Computed values

compound	system	theory	remark	chemisorption or physisorption energy (negative if bound) [eV]
CH₃CH₂I/Ru(0001) precovered with tmm at a density of 2.9 nm⁻²	1.02 nm² cell, tmm: trimethylenemethane	optB88-vdW//rev-vdW-DF2	the same calculation in rev-vdW-DF2 missed its lab check on clean surfaces	-0.47